Computed values

compound; symmetry; system; theory; work function [eV]
C14 HfFe₂; P6₃/mmc, No. 194; (101̄0) surface plane, 8.4-Å-thick slab; DFT (PBEsol); 3.80